First-principles data

crystal  case  theory  remark  mean reaction energy per molecule [eV]  reaction energy of putting back the most weakly held molecule [eV]
amorphous Si3N4, surface groups: 4.3 NH2/nm² + 4.3 NH/nm²  full inhibitor layer of iodoethane (bound by EtI + H* → C2H5* + HI), A = 1.16 nm², θ = 5.2 molecules nm⁻²  r²SCAN+rVV10  this method missed its lab check on layers' densities and losses; one patch of a glass that a learned potential made; the full layer is unfavourable at 200 °C and 100 Pa; the slab has a lower form; this layer may not form  0.25  0.45
Cu (111), bare  full inhibitor layer of 1,2-ethanedithiol (bound by ethanedithiol → C2H5S2* + ½ H2), A = 1.48 nm², θ = 6.1 molecules nm⁻²  r²SCAN+rVV10  this method missed its lab check on layers' densities and losses  -1.55  -1.80
Mo (110), bare  full inhibitor layer of p-toluidine (bound by toluidine → C7H8N* + ½ H2), A = 1.54 nm², θ = 2.0 molecules nm⁻²  rev-vdW-DF2//r²SCAN+rVV10  r2SCAN+rVV10 missed its lab check on layers' densities and losses  -2.86  -2.15
Ru (0001), bare  full inhibitor layer of 1-hexyne (bound by BuCCH → C6H9* + ½ H2), A = 1.57 nm², θ = 6.3 molecules nm⁻²  RPBE//r²SCAN+rVV10  r2SCAN+rVV10 missed its lab check on layers' densities and losses  -0.71  1.02